Computed values

formula & space group & functional & result \\
\hline
EuRu2Si2 & I4/mmm & r²SCAN & r.m.s. amplitude of thermal vibration of Eu along the c-axis at T = 298 K 0.076 Å; root-mean-square displacement of europium perpendicular to the c axis at 298 K 0.080 Å; r.m.s. amplitude of thermal vibration of Ru along the c-axis at T = 298 K 0.070 Å; root-mean-square displacement of ruthenium perpendicular to the c axis at 298 K 0.056 Å; r.m.s. amplitude of thermal vibration of Si along the c-axis at T = 298 K 0.080 Å; root-mean-square displacement of silicon perpendicular to the c axis at 298 K 0.065 Å \\
CuSeO$_{3}$ & #14 & r²SCAN+rVV10 & rms displacement of Cu along the a axis at 298 K 0.097 Å; square root of the b-axis mean-square displacement of Cu at 298 K 0.092 Å; r.m.s. amplitude of thermal vibration of Cu along the c-axis at T = 298 K 0.085 Å; rms displacement of Se along the a axis at 298 K 0.086 Å; square root of the b-axis mean-square displacement of Se at 298 K 0.081 Å; r.m.s. amplitude of thermal vibration of Se along the c-axis at T = 298 K 0.079 Å \\
MgCoSnO$_{4}$ & #74 & r²SCAN+U & rms displacement of Mg along the a axis at 298 K 0.073 Å; square root of the b-axis mean-square displacement of Mg at 298 K 0.074 Å; r.m.s. amplitude of thermal vibration of Mg along the c-axis at T = 298 K 0.072 Å; rms displacement of Co along the a axis at 298 K 0.073 Å; square root of the b-axis mean-square displacement of Co at 298 K 0.071 Å; r.m.s. amplitude of thermal vibration of Co along the c-axis at T = 298 K 0.070 Å \\
TlSCN & #57 & r²SCAN & rms displacement of N along the a axis at 298 K 0.188 Å; square root of the b-axis mean-square displacement of N at 298 K 0.197 Å; r.m.s. amplitude of thermal vibration of N along the c-axis at T = 298 K 0.295 Å; rms displacement of S along the a axis at 298 K 0.174 Å; square root of the b-axis mean-square displacement of S at 298 K 0.164 Å; r.m.s. amplitude of thermal vibration of S along the c-axis at T = 298 K 0.208 Å \\
calcite-type GaBO3 & R-3c & r²SCAN & r.m.s. amplitude of thermal vibration of Ga along the c-axis at T = 298 K 0.059 Å; root-mean-square displacement of gallium perpendicular to the c axis at 298 K 0.056 Å; r.m.s. amplitude of thermal vibration of B along the c-axis at T = 298 K 0.069 Å; root-mean-square displacement of boron perpendicular to the c axis at 298 K 0.057 Å; r.m.s. amplitude of thermal vibration of O along the c-axis at T = 298 K 0.073 Å; root-mean-square displacement of oxygen perpendicular to the c axis at 298 K 0.059 Å \\
Ag2Ni3F8 & C2/m & r²SCAN+U & rms displacement of F along the a axis at 298 K 0.123 Å; square root of the b-axis mean-square displacement of F at 298 K 0.116 Å; r.m.s. amplitude of thermal vibration of F along the c-axis at T = 298 K 0.119 Å \\
EuSnF$_{7}$ & #4 & r²SCAN & rms displacement of F along the a axis at 298 K 0.146 Å; square root of the b-axis mean-square displacement of F at 298 K 0.152 Å; r.m.s. amplitude of thermal vibration of F along the c-axis at T = 298 K 0.121 Å \\
Ca$_{2}$V$_{2}$O$_{7}$(O$_{2}$) & #15 & r²SCAN & rms displacement of Ca along the a axis at 298 K 0.121 Å; square root of the b-axis mean-square displacement of Ca at 298 K 0.101 Å; r.m.s. amplitude of thermal vibration of Ca along the c-axis at T = 298 K 0.108 Å; rms displacement of V along the a axis at 298 K 0.096 Å; square root of the b-axis mean-square displacement of V at 298 K 0.096 Å; r.m.s. amplitude of thermal vibration of V along the c-axis at T = 298 K 0.104 Å \\
Ba$_{3}$CaF$_{8}$ & #139 & r²SCAN & r.m.s. amplitude of thermal vibration of Ba along the c-axis at T = 298 K 0.090 Å; root-mean-square displacement of barium perpendicular to the c axis at 298 K 0.089 Å; r.m.s. amplitude of thermal vibration of Ca along the c-axis at T = 298 K 0.095 Å; root-mean-square displacement of calcium perpendicular to the c axis at 298 K 0.095 Å; r.m.s. amplitude of thermal vibration of F along the c-axis at T = 298 K 0.114 Å; root-mean-square displacement of fluorine perpendicular to the c axis at 298 K 0.114 Å \\
Zn$_{2}$Ge$_{2}$As$_{3}$P & #5 & r²SCAN & rms displacement of Zn along the a axis at 298 K 0.104 Å; square root of the b-axis mean-square displacement of Zn at 298 K 0.103 Å; r.m.s. amplitude of thermal vibration of Zn along the c-axis at T = 298 K 0.104 Å; rms displacement of Ge along the a axis at 298 K 0.084 Å; square root of the b-axis mean-square displacement of Ge at 298 K 0.088 Å; r.m.s. amplitude of thermal vibration of Ge along the c-axis at T = 298 K 0.088 Å \\
Ba$_{2}$MnTiO$_{6}$ & #166 & r²SCAN+U & r.m.s. amplitude of thermal vibration of Ba along the c-axis at T = 298 K 0.083 Å; root-mean-square displacement of barium perpendicular to the c axis at 298 K 0.073 Å; r.m.s. amplitude of thermal vibration of Mn along the c-axis at T = 298 K 0.055 Å; root-mean-square displacement of manganese perpendicular to the c axis at 298 K 0.059 Å; r.m.s. amplitude of thermal vibration of Ti along the c-axis at T = 298 K 0.059 Å; root-mean-square displacement of titanium perpendicular to the c axis at 298 K 0.063 Å \\
KOsF6 & R-3 & r²SCAN & r.m.s. amplitude of thermal vibration of K along the c-axis at T = 298 K 0.151 Å; root-mean-square displacement of potassium perpendicular to the c axis at 298 K 0.166 Å; r.m.s. amplitude of thermal vibration of Os along the c-axis at T = 298 K 0.121 Å; root-mean-square displacement of osmium perpendicular to the c axis at 298 K 0.121 Å; r.m.s. amplitude of thermal vibration of F along the c-axis at T = 298 K 0.178 Å; root-mean-square displacement of fluorine perpendicular to the c axis at 298 K 0.164 Å \\
TlIn$_{3}$S$_{5}$ & #12 & r²SCAN & rms displacement of S along the a axis at 298 K 0.129 Å; square root of the b-axis mean-square displacement of S at 298 K 0.117 Å; r.m.s. amplitude of thermal vibration of S along the c-axis at T = 298 K 0.114 Å \\
Mg$_{3}$Ti$_{2}$O$_{7}$ & #36 & r²SCAN & rms displacement of O along the a axis at 298 K 0.078 Å; square root of the b-axis mean-square displacement of O at 298 K 0.075 Å; r.m.s. amplitude of thermal vibration of O along the c-axis at T = 298 K 0.076 Å \\
CdZnO$_{2}$ & #115 & r²SCAN & r.m.s. amplitude of thermal vibration of Cd along the c-axis at T = 298 K 0.109 Å; root-mean-square displacement of cadmium perpendicular to the c axis at 298 K 0.113 Å; r.m.s. amplitude of thermal vibration of Zn along the c-axis at T = 298 K 0.106 Å; root-mean-square displacement of zinc perpendicular to the c axis at 298 K 0.103 Å; r.m.s. amplitude of thermal vibration of O along the c-axis at T = 298 K 0.107 Å; root-mean-square displacement of oxygen perpendicular to the c axis at 298 K 0.104 Å \\
triclinic CaSi$_{2}$O$_{5}$ & - & r²SCAN & rms displacement of Ca along the a axis at 298 K 0.089 Å; square root of the b-axis mean-square displacement of Ca at 298 K 0.069 Å; r.m.s. amplitude of thermal vibration of Ca along the c-axis at T = 298 K 0.072 Å; rms displacement of Si along the a axis at 298 K 0.061 Å; square root of the b-axis mean-square displacement of Si at 298 K 0.053 Å; r.m.s. amplitude of thermal vibration of Si along the c-axis at T = 298 K 0.056 Å \\
HoScS$_{3}$ & #62 & r²SCAN & rms displacement of Ho along the a axis at 298 K 0.079 Å; square root of the b-axis mean-square displacement of Ho at 298 K 0.123 Å; r.m.s. amplitude of thermal vibration of Ho along the c-axis at T = 298 K 0.097 Å; rms displacement of Sc along the a axis at 298 K 0.081 Å; square root of the b-axis mean-square displacement of Sc at 298 K 0.087 Å; r.m.s. amplitude of thermal vibration of Sc along the c-axis at T = 298 K 0.091 Å \\
MnAs$_{2}$O$_{6}$ & #162 & r²SCAN+U & r.m.s. amplitude of thermal vibration of Mn along the c-axis at T = 298 K 0.075 Å; root-mean-square displacement of manganese perpendicular to the c axis at 298 K 0.083 Å; r.m.s. amplitude of thermal vibration of As along the c-axis at T = 298 K 0.066 Å; root-mean-square displacement of arsenic perpendicular to the c axis at 298 K 0.053 Å; r.m.s. amplitude of thermal vibration of O along the c-axis at T = 298 K 0.074 Å; root-mean-square displacement of oxygen perpendicular to the c axis at 298 K 0.069 Å \\
ZnScGaO$_{4}$ & #74 & r²SCAN & rms displacement of Ga along the a axis at 298 K 0.062 Å; square root of the b-axis mean-square displacement of Ga at 298 K 0.072 Å; r.m.s. amplitude of thermal vibration of Ga along the c-axis at T = 298 K 0.065 Å; rms displacement of O along the a axis at 298 K 0.069 Å; square root of the b-axis mean-square displacement of O at 298 K 0.071 Å; r.m.s. amplitude of thermal vibration of O along the c-axis at T = 298 K 0.070 Å \\
MgZnTe$_{2}$ & #115 & r²SCAN+rVV10 & r.m.s. amplitude of thermal vibration of Mg along the c-axis at T = 298 K 0.130 Å; root-mean-square displacement of magnesium perpendicular to the c axis at 298 K 0.135 Å; r.m.s. amplitude of thermal vibration of Zn along the c-axis at T = 298 K 0.137 Å; root-mean-square displacement of zinc perpendicular to the c axis at 298 K 0.133 Å; r.m.s. amplitude of thermal vibration of Te along the c-axis at T = 298 K 0.118 Å; root-mean-square displacement of tellurium perpendicular to the c axis at 298 K 0.119 Å \\
AcBr$_{3}$ & #176 & r²SCAN+rVV10 & r.m.s. amplitude of thermal vibration of Ac along the c-axis at T = 298 K 0.095 Å; root-mean-square displacement of actinium perpendicular to the c axis at 298 K 0.109 Å; r.m.s. amplitude of thermal vibration of Br along the c-axis at T = 298 K 0.115 Å; root-mean-square displacement of bromine perpendicular to the c axis at 298 K 0.120 Å \\
NiCr$_{3}$(SO$_{4}$)$_{6}$ & #146 & r²SCAN+U & r.m.s. amplitude of thermal vibration of O along the c-axis at T = 298 K 0.117 Å; root-mean-square displacement of oxygen perpendicular to the c axis at 298 K 0.107 Å \\
Ba$_{3}$CaS$_{4}$ & #65 & r²SCAN+rVV10 & rms displacement of Ba along the a axis at 298 K 0.097 Å; square root of the b-axis mean-square displacement of Ba at 298 K 0.097 Å; r.m.s. amplitude of thermal vibration of Ba along the c-axis at T = 298 K 0.095 Å; rms displacement of Ca along the a axis at 298 K 0.108 Å; square root of the b-axis mean-square displacement of Ca at 298 K 0.106 Å; r.m.s. amplitude of thermal vibration of Ca along the c-axis at T = 298 K 0.116 Å \\
Y2ZrS5 & Pnma & r²SCAN & rms displacement of S along the a axis at 298 K 0.084 Å; square root of the b-axis mean-square displacement of S at 298 K 0.082 Å; r.m.s. amplitude of thermal vibration of S along the c-axis at T = 298 K 0.079 Å \\
LaInO$_{3}$ & #11 & r²SCAN & rms displacement of O along the a axis at 298 K 0.097 Å; square root of the b-axis mean-square displacement of O at 298 K 0.085 Å; r.m.s. amplitude of thermal vibration of O along the c-axis at T = 298 K 0.101 Å \\
SrYO(BO$_{3}$) & #62 & r²SCAN & rms displacement of B along the a axis at 298 K 0.074 Å; square root of the b-axis mean-square displacement of B at 298 K 0.082 Å; r.m.s. amplitude of thermal vibration of B along the c-axis at T = 298 K 0.076 Å; rms displacement of O along the a axis at 298 K 0.081 Å; square root of the b-axis mean-square displacement of O at 298 K 0.100 Å; r.m.s. amplitude of thermal vibration of O along the c-axis at T = 298 K 0.088 Å \\
SrCo2Fe(PO4)3 & Imma & r²SCAN+U & rms displacement of Fe along the a axis at 298 K 0.057 Å; square root of the b-axis mean-square displacement of Fe at 298 K 0.074 Å; r.m.s. amplitude of thermal vibration of Fe along the c-axis at T = 298 K 0.067 Å; rms displacement of P along the a axis at 298 K 0.066 Å; square root of the b-axis mean-square displacement of P at 298 K 0.063 Å; r.m.s. amplitude of thermal vibration of P along the c-axis at T = 298 K 0.063 Å \\
Er$_{2}$(C$_{2}$O$_{4}$)(HPO$_{3}$)$_{2}$·4H$_{2}$O & #2 & r²SCAN & rms displacement of O along the a axis at 298 K 0.137 Å; square root of the b-axis mean-square displacement of O at 298 K 0.129 Å; r.m.s. amplitude of thermal vibration of O along the c-axis at T = 298 K 0.126 Å \\
La3ZnAlS7 & P63 & r²SCAN & r.m.s. amplitude of thermal vibration of S along the c-axis at T = 298 K 0.103 Å; root-mean-square displacement of sulfur perpendicular to the c axis at 298 K 0.093 Å \\
AlGeTe & R-3m & r²SCAN+rVV10 & r.m.s. amplitude of thermal vibration of Al along the c-axis at T = 298 K 0.122 Å; root-mean-square displacement of aluminum perpendicular to the c axis at 298 K 0.116 Å; r.m.s. amplitude of thermal vibration of Ge along the c-axis at T = 298 K 0.115 Å; root-mean-square displacement of germanium perpendicular to the c axis at 298 K 0.109 Å; r.m.s. amplitude of thermal vibration of Te along the c-axis at T = 298 K 0.132 Å; root-mean-square displacement of tellurium perpendicular to the c axis at 298 K 0.108 Å \\
K3Y2ScS6 & C2/m & r²SCAN+rVV10 & rms displacement of Sc along the a axis at 298 K 0.085 Å; square root of the b-axis mean-square displacement of Sc at 298 K 0.085 Å; r.m.s. amplitude of thermal vibration of Sc along the c-axis at T = 298 K 0.094 Å; rms displacement of S along the a axis at 298 K 0.090 Å; square root of the b-axis mean-square displacement of S at 298 K 0.089 Å; r.m.s. amplitude of thermal vibration of S along the c-axis at T = 298 K 0.091 Å \\
CaGe(BO$_{3}$)$_{2}$ & #148 & r²SCAN & r.m.s. amplitude of thermal vibration of O along the c-axis at T = 298 K 0.088 Å; root-mean-square displacement of oxygen perpendicular to the c axis at 298 K 0.068 Å \\